First-principles data

a LiLuSTe(11-20) slab (space group P3m1, trigonal) (slab thickness = 8.2 Å) was studied in HISS+SOC (remark: doubtful: it includes the strain energy of another functional's geometry), where its surface energy γ equals 0.58 J m-2. Within HISS, an Ag2SiSeTe2(010) slab (space group Cmc2_1, orthorhombic) (slab thickness = 11.1 Å) (remark: doubtful: it includes the strain energy of another functional's geometry) is found to have a surface energy γ of 0.20 J m-2. a Zr2TiGa2(100) slab (space group P4/mbm, tetragonal) (slab thickness = 7.0 Å) was studied in DFT-HSE06 (remark: doubtful: it includes the strain energy of another functional's geometry), where its surface energy γ equals 2.18 J m-2. Within DFT-HSE06, the (010) surface of GeSiC (space group Cm) (6.6 Å film) (remark: doubtful: it includes the strain energy of another functional's geometry) is found to have a surface energy γ of 1.40 J m-2. a CsCl-type UAs(110) slab (slab thickness = 9.8 Å) was studied in DFT-HSE06 (remark: doubtful: it includes the strain energy of another functional's geometry), where its surface energy γ equals 0.79 J m-2. a Pd8SnAs2(100) slab (space group P-1, triclinic) (slab thickness = 8.9 Å) was studied in BEEF-vdW (remark: doubtful: it includes the strain energy of another functional's geometry), where its surface energy γ equals 1.04 J m-2. an orthorhombic Ag3Sn(100) slab (slab thickness = 7.2 Å) was studied in PET-MAD-S 1.6 (machine-learned potential), where its surface energy γ equals 0.72 J m-2. Within vdW-DF-cx, a RbSbS2(010) slab (space group P-1, triclinic) (slab thickness = 9.2 Å) (remark: doubtful: it includes the strain energy of another functional's geometry) is found to have a surface energy γ of 0.40 J m-2. Within r2SCAN+rVV10, a NbCoCuIn(110) slab (space group F-43m, cubic) (slab thickness = 8.7 Å) is found to have a surface energy γ of 2.08 J m-2. Within PET-OMat-S (machine-learned potential), the (010) surface of Nb2WRuO8 (space group Cmmm) (10.3 Å film) is found to have a surface energy γ of 0.73 J m-2. The (110) surface of Sc2RuPd (space group P4/mmm) (6.8 Å film) was studied in DFT-PBEsol, where its surface energy γ equals 1.89 J m-2. Within r2SCAN+SOC, the (11-20) surface of Ti4InGeC2 (space group P-6m2) (7.7 Å film) (remark: doubtful: it includes the strain energy of another functional's geometry) is found to have a surface energy γ of 2.34 J m-2. an YZn2Ga(10-10) slab (space group P6_3/mmc, hexagonal) (slab thickness = 11.1 Å) was studied in DFT-r2SCAN, where its surface energy γ equals 1.39 J m-2. Within DFT-HSE06, a full-Heusler TiNi2Sn(110) slab (slab thickness = 8.5 Å) (remark: doubtful: it includes the strain energy of another functional's geometry) is found to have a surface energy γ of 1.74 J m-2. a SrCrNiP2(100) slab (space group I-4m2, tetragonal) (slab thickness = 7.6 Å) was studied in DFT-HSE06 (remark: doubtful: it includes the strain energy of another functional's geometry), where its surface energy γ equals 1.36 J m-2. Within DFT-PBEsol, a Ba5Mg(110) slab (space group C2/m, monoclinic) (slab thickness = 8.3 Å) is found to have a surface energy γ of 0.46 J m-2. an Ag5Al(10-10) slab (space group P-62m, hexagonal) (slab thickness = 4.3 Å) was studied in DFT-PBEsol, where its surface energy γ equals 1.19 J m-2. a Hf5Zn(010) slab (space group Cmmm, orthorhombic) (slab thickness = 12.9 Å) was studied in PET-OMat-S (machine-learned potential), where its surface energy γ equals 1.69 J m-2. Within DFT-r2SCAN, a Co2Sn3(0001) slab (space group P6_3/mmc, hexagonal) (slab thickness = 6.3 Å) is found to have a surface energy γ of 0.80 J m-2. Within vdW-DF3-opt2, a CdHg2Zn2Te5(100) slab (space group I-4m2, tetragonal) (slab thickness = 6.7 Å) (remark: doubtful: it includes the strain energy of another functional's geometry) is found to have a surface energy γ of 0.33 J m-2. a Nb3Ag2(110) slab (space group I4/mmm, tetragonal) (slab thickness = 9.5 Å) was studied in PET-MAD-S 1.6 (machine-learned potential), where its surface energy γ equals 1.78 J m-2. Within r2SCAN+SOC, a BaCuZn2(11-20) slab (space group R-3m, rhombohedral) (slab thickness = 4.3 Å) (remark: doubtful: it includes the strain energy of another functional's geometry) is found to have a surface energy γ of 0.78 J m-2. a Mg2ScPd2(0001) slab (space group P-3m1, trigonal) (slab thickness = 11.0 Å) was studied in r2SCAN+SOC (remark: doubtful: it includes the strain energy of another functional's geometry), where its surface energy γ equals 0.82 J m-2. The (11-20) surface of MgZn2N2 (space group P-3m1) (8.3 Å film) was studied in DFT-r2SCAN, where its surface energy γ equals 1.85 J m-2.